Computed values

Crystal, System, Theory, Remark, Theoretical gap between the doped cell's filled and empty bands (at the sampled k-points) [eV]
cubic In2O3 (space group Ia-3) in which Sc replaces 1.56% of the In atoms (4.8×10²⁰ cm⁻³), "neutral dopant in a periodic supercell, site coordinated by 6 O, undoped r2SCAN lattice parameters, site symmetry 2, without SOC", LAK on r2SCAN geometries, "not checked against measurements; another form is close in energy, and other methods may prefer it", 1.955
rutile GeO2 (P42/mnm) doped with Ce on 2.08% of the Ge sites (7.5×10²⁰ cm⁻³), "neutral dopant superlattice, lattice fixed at the undoped r2SCAN value, D_2h site, without SOC", TASK on r2SCAN geometries, "not checked against measurements; another form is close in energy, and other methods may prefer it; other states lie between the host-like edges", 2.845
α-Ga2O3 (R-3c) with Ti at 3.12% of the Ga positions and a dopant density of 1.3 × 10²¹ /cm³, "dopants neutral and periodically arranged, cell fixed at undoped r2SCAN, Wyckoff site symmetry 1, no SOC", HSE06 on r2SCAN geometries, "not checked against measurements; another form is close in energy, and other methods may prefer it; other states lie between the host-like edges", 1.365
phosphorus-doped In2O3 (Ia-3) with [P_In] = 1.9×10²¹ cm⁻³ (6.25% of that sublattice), "neutral dopant in a periodic supercell, site coordinated by 6 O, undoped r2SCAN lattice parameters, site symmetry 2, without SOC", HSE06 on r2SCAN geometries, "not checked against measurements; the host is distorted throughout the cell; its carriers just fill a band of the ordered array, and might be free in a random alloy", 0.033